DFT results

Calculations on a neutral Ti vacancy in MgTiPd (space group P4/nmm) (54-atom cell) with r2SCAN yield a DOS near EF (about ±0.4 eV) of 0.612 states/eV per atom.
Calculations on LaAlTa2O8 (space group Cm) with HSE06 yield a calculated largest energy gap near the Fermi level of 4.978 eV and a calculated gap between the highest occupied and lowest unoccupied levels of 4.978 eV.
Calculations on monoclinic CsRbBi₂S₄ (cesium rubidium bismuth sulfide) (space group C2) with r2SCAN yield a calculated direct gap Eg,dir of 2.230 eV.
Calculations on the (11-20) surface of Li2BaSrBi2 (space group P-3m1) (9.9 Å film) with r2SCAN+SOC (remark: doubtful: it includes the strain energy of another functional's geometry) yield a surface formation energy of 0.6 J/m².
With LDA, we obtain for the tetragonal Rh-Cu compound Rh₃Cu₄(110) surface (space group I4/mmm) (t_film = 5.7 Å) a vacuum work function of 5.1 eV.
With r2SCAN, we obtain for tetragonal Mo-Mn-Ga compound MoMn₂Ga (space group P4/mmm) (remark: doubtful) a DOS near EF (about ±0.4 eV) of 0.737 states/eV per atom, a degree of spin polarisation around EF of 40.79 % and a largest on-site spin moment of 2.913 μB.
With PBEsol, we obtain for the tetragonal Hf-Zr-Fe compound Hf₃ZrFe₄(110) surface (space group P4/mmm) (t_film = 6.6 Å) a surface formation energy of 2.5 J/m².
With PBEsol, we obtain for a Ca_Hf center in tetragonal Co₂HfSi₂ (cobalt hafnium silicide) (space group I4/mmm) (substituted fraction x = 1/5) a substitutional energy of 1.0 eV.
With vdW-DF2, we obtain for Pt2Ni3Al5 (space group P4/mmm) a DOS near EF (about ±0.4 eV) of 0.394 states/eV per atom.
With HSE03, we obtain for the (110) surface of tetragonal VSnO₄ (vanadium tin oxide) (space group I4₁md) (t_film = 13.9 Å) a magnetization M of 0.2 Bohr magnetons per atom.
With PBEsol+D3(BJ), we obtain for a neutral V_S center in orthorhombic Cd₂OS (space group Cmc2₁) (32-atom supercell, referenced to the pure elements) (remark: doubtful: it includes the strain energy of another functional's geometry) a formation enthalpy of 2.9 eV.
Calculations on the cubic Mg-Y-Ag compound Mg₂YAg(110) surface (space group F4̄3m) (t_film = 5.0 Å) with r2SCAN yield a ⟨dNN⟩ of 2.905 angstrom, a geometric slab thickness excluding atomic radii of 3.349 angstrom and a closest atom–atom distance of 2.842 angstrom.
With rev-vdW-DF2, we obtain for a La_Ba center in monoclinic Ba₂ThAg₂Se₅ (barium thorium silver selenide) (space group C2/m) (substituted fraction x = 1/6) (remark: doubtful: it includes the strain energy of another functional's geometry) a substitutional energy of 0.5 eV.
With LDA, we obtain for a neutral V_As center in orthorhombic GaAlNAs (space group P222₁) (32-atom supercell, referenced to the pure elements) (remark: doubtful: it includes the strain energy of another functional's geometry) a formation enthalpy of 0.2 eV.
With Stillinger-Weber (force field), we obtain for Cd2HgTe3 (space group Cmc21) a ΘD (elastic) of 169.9 K.
With r2SCAN+SOC, we obtain for the cubic Sc-Zr-Zn compound ScZrZn₂(110) surface (space group Fm3̄m) (t_film = 9.3 Å) a vacuum work function of 4.0 eV.
With SOGGA, we obtain for the (001) surface of tetragonal Cd₄SnS₅ (cadmium tin sulfide) (space group I4/mmm) (t_film = 13.6 Å) a DOS near EF (about ±0.2 eV) of 0.146 states/eV per atom.
Calculations on Sn substituting for S in 1T-VS2 (space group P-3m1) (1 in 18) with r2SCAN+D3(BJ) yield a lattice parameter a of 3.336 angstrom, a unit-cell parameter c of 5.654 angstrom, a ⟨dNN⟩ (dopant site, 3-fold coordination) of 2.715 angstrom and a per-atom volume change ΔV/V0 of 4.652 %.
Calculations on a neutral Ga-on-P antisite in Ga3AlPAs3 (space group Pmm2) (32-atom cell, from the pure elements) with mBEEF (remark: doubtful: it includes the strain energy of another functional's geometry) yield a formation enthalpy of 3.2 eV.
Calculations on tetragonal Mg₂AgInSe₄ (magnesium silver indium selenide) (space group I4̄2m) with PET-MAD-S 1.6 (machine-learned potential) yield a polycrystalline shear modulus in the Voigt-Reuss-Hill approximation of 15.10 GPa, an isotropic Young's modulus in the Voigt–Reuss–Hill (VRH) scheme of 40.94 GPa, a stiffness matrix element C11 of 58.73 GPa, a stiffness matrix element C12 of 41.90 GPa, a stiffness matrix element C13 of 41.45 GPa and a stiffness matrix element C33 of 57.72 GPa.
With HSEsol, we obtain for the orthorhombic Ti-In compound Ti₂In(001) surface (space group Cmcm) (t_film = 12.0 Å) (remark: doubtful: it includes the strain energy of another functional's geometry) a surface formation energy of 2.0 J/m².
Calculations on a neutral Se vacancy (site 6 of 7) in Cd7HgSe7Te (space group Cm) (32-atom cell) with HSE06 yield a calculated largest energy gap near the Fermi level of 1.435 eV and a calculated gap between the highest occupied and lowest unoccupied levels of 1.435 eV.
Calculations on trigonal AlB₂As₂Sb (space group P3m1) with PET-OMAD-S (machine-learned potential) yield a polycrystalline shear modulus in the Voigt-Reuss-Hill approximation of 53.78 GPa, an isotropic Young's modulus in the Voigt–Reuss–Hill (VRH) scheme of 134.3 GPa, a polycrystalline Poisson's ratio ν (Hill average) of 0.249, a longitudinal wave velocity of the polycrystalline aggregate of 5.730 km/s, a transverse elastic wave velocity in the polycrystal of 3.314 km/s and a ΘD (elastic) of 417.1 K.
With optPBE-vdW, we obtain for monoclinic Ag₂Ga₂SO₃ (space group C2) an electron effective mass of 0.15 mₑ.
With r2SCAN, we obtain for rhombohedral PdPt₃Se₈ (palladium platinum selenide) (space group R3̄) a bulk modulus B of 112 GPa.
In the lab, CoSi (P213) shows a work function of 4.87 eV (polycrystal). With r2SCAN+rVV10, we obtain for the (100) surface of orthorhombic cobalt monosilicide (CoSi) (space group Pnma) (t_film = 10.6 Å) a vacuum work function of 5.0 eV.
With r2SCAN, we obtain for Ti substituting for V (5-fold site) in V4N3 (space group I4/mmm) (1 in 20) a lattice parameter a of 4.072 angstrom, a unit-cell parameter c of 7.977 angstrom, a ⟨dNN⟩ (dopant site, 5-fold coordination) of 2.036 angstrom and a per-atom volume change ΔV/V0 of 0.716 %.
With PBEsol, we obtain for the tetragonal Y-Sc-Al compound Y₅ScAl₄(110) surface (space group P4/mmm) (t_film = 5.0 Å) (remark: doubtful) a DOS near EF (about ±0.2 eV) of 1.142 states/eV per atom.
With MACE-MPA-0 (machine-learned potential), we obtain for Mg3La2YZn6In3 (space group F222) a transverse elastic wave velocity in the polycrystal of 2.371 km/s and a ΘD (elastic) of 278.7 K.
With r2SCAN+D3(BJ), we obtain for a freestanding sheet of monoclinic Hf₅S₈Se₂ (space group C2/m) (1L nanosheet) an energy of cleavage of 0.3 J/m².
With r2SCAN+D3(BJ), we obtain for tetragonal Ba₂Y₂Ge₂O (space group I4/mmm) (remark: doubtful: it includes the strain energy of another functional's geometry) a formation energy from the elements of -1.6 eV per atom.
With MACE-MPA-0 (machine-learned potential), we obtain for a neutral Te-on-Sc antisite (site 1 of 2) in Sc4C2SbTe (space group P-6m2) (32-atom cell, from the pure elements) a formation enthalpy of 3.3 eV.